* Cu2Cr3VS8 (#166): r²SCAN+rVV10 density of states within about 0.4 eV of the Fermi level 0.430 states/eV per atom, spin polarisation near the Fermi level 73.58 %, largest spin moment on one atom 2.818 μB
* double perovskite LiLa2NbO6, -2.4% equibiaxial strain in (001): r2SCAN calculated smallest direct gap 4.097 eV